First-principles data

compound & symmetry & system & functional & result \\
\hline
SrCaInN & Cmcm & - & r²SCAN & net spin moment 0.0 Bohr magnetons per atom \\
B$_{144}$Mg$_{15}$N$_{16}$Pb & No. 160 & - & HSE06 & calculated E$_{gap}$ 2.1 eV \\
CdMg$_2$O$_3$ & No. 71 & - & r²SCAN & net spin moment 0.0 Bohr magnetons per atom \\
Ni$_{15}$Si$_{24}$Ta(02-21) surface & No. 156 & spin-restricted & r²SCAN & E$_{surf}$ 1.6 J/m² \\
TiVCu & P4/nmm & - & r²SCAN & maximum local magnetic moment 1.07 μ_B; saturation magnetization 0.00 T; magnitude of the spin polarization at the Fermi level 0.00 %; ferromagnetic stabilization energy relative to the lowest competing magnetic order -16 meV per magnetic atom \\
GaGeTi & No. 63 & - & r²SCAN & calculated E$_{gap}$ 0.0 eV \\
NbSn & P213 & (100) surface & BEEF-vdW, on RPBE's structures & H adsorption energy (BEEF-vdW) -0.35 eV; N adsorption energy (BEEF-vdW) -0.67 eV; difference in adsorption energies ΔE$_{ads}$(H) − ΔE$_{ads}$(N) at the BEEF-vdW level 0.32 eV \\
O$_{15}$Sr$_5$Ta$_4$ & No. 165 & - & r²SCAN & bulk modulus K 136 GPa \\